First-principles data

Compound; Symmetry; Case; Method; Result
AlSc3Y2N6; C2/m; at 10 GPa; PBE; "longest distance from N to its first shell of neighbours 2.371 Å; change in volume -4.822 %"
In2Sc3N5; Immm; -; LDA; longest distance from N to its first shell of neighbours 2.300 Å
GeSi2N4; Pm; +1.6% uniaxial strain along [100]; PBEsol; longest distance from N to its first shell of neighbours 1.844 Å
MoCrN2; Pmm2; -1.5% biaxial strain in the (001) plane; PBEsol; "longest distance from N to its first shell of neighbours 2.112 Å; strain normal to the (001) plane 0.945 %"
In5GaNAs5; Cm; -0.75% uniaxial strain along [001]; PBEsol; "longest distance from N to its first shell of neighbours 1.980 Å; mean transverse strain 0.251 %"
InGa2N3; Cm; -2% biaxial strain in the (100) plane; PBE; "longest distance from N to its first shell of neighbours 2.176 Å; strain normal to the (100) plane 1.629 %"
GaIn3N4; Pm; +2% biaxial strain in the (010) plane; PBEsol; "longest distance from N to its first shell of neighbours 2.208 Å; strain normal to the (010) plane -1.564 %"
Ti4HfN5; Immm; at 12 GPa; PBE; "longest distance from N to its first shell of neighbours 2.177 Å; change in volume -4.021 %"
Ga3AlSc2N6; Cm; at 1.5 GPa; PBE; "longest distance from N to its first shell of neighbours 2.218 Å; change in volume -1.523 %"
Ti2CN; Cmmm; -; r2SCAN; longest distance from N to its first shell of neighbours 2.173 Å
CrWNb2N4; Amm2; +2% biaxial strain in the (001) plane; PBEsol; "longest distance from N to its first shell of neighbours 2.229 Å; strain normal to the (001) plane -1.098 %"
Mo2WHfN4; P2/m; +1.5% biaxial strain in the (100) plane; PBE; "longest distance from N to its first shell of neighbours 2.270 Å; strain normal to the (100) plane -1.008 %"
W2VTa3N6; Pmm2; -1.5% biaxial strain in the (001) plane; r2SCAN; "longest distance from N to its first shell of neighbours 2.208 Å; strain normal to the (001) plane 0.910 %"
AlGa2YN4; Pm; +0.8% uniaxial strain along [100]; PBEsol; "longest distance from N to its first shell of neighbours 2.283 Å; mean transverse strain -0.231 %"
β-TaNO; P21/c; +0.8% biaxial strain in the (010) plane; LDA; "longest distance from N to its first shell of neighbours 2.143 Å; strain normal to the (010) plane -0.565 %"
Nb3Ti2CN4; Immm; +1.2% biaxial strain in the (010) plane; PBEsol; "longest distance from N to its first shell of neighbours 2.220 Å; strain normal to the (010) plane -0.500 %"
orthorhombic Ta3N5; -; -2% biaxial strain in the (001) plane; PBEsol; "longest distance from N to its first shell of neighbours 2.221 Å; strain normal to the (001) plane 1.675 %"
WCrN2; Pmm2; +2% uniaxial strain along [010]; PBEsol; "longest distance from N to its first shell of neighbours 2.140 Å; mean transverse strain -0.400 %"
Zr3Ti4N7; C2/m; -1.6% uniaxial strain along [001]; PBEsol; "longest distance from N to its first shell of neighbours 2.257 Å; mean transverse strain 0.362 %"
GeSi5N8; Pm; +1% uniaxial strain along [100]; PBE; "longest distance from N to its first shell of neighbours 1.851 Å; mean transverse strain -0.265 %"
ZrTi2N3; C2/m; -2.4% biaxial strain in the (010) plane; r2SCAN; "longest distance from N to its first shell of neighbours 2.240 Å; strain normal to the (010) plane 1.713 %"
InSc3N4; C2/m; +1.5% biaxial strain in the (001) plane; PBE; "longest distance from N to its first shell of neighbours 2.378 Å; strain normal to the (001) plane -0.960 %"
Ge2N2O; Cmc21; +2% uniaxial strain along [010]; PBEsol; "longest distance from N to its first shell of neighbours 1.853 Å; mean transverse strain -0.262 %"
YInGaN3; C2/m; at 12 GPa; PBEsol; "longest distance from N to its first shell of neighbours 2.440 Å; change in volume -5.874 %"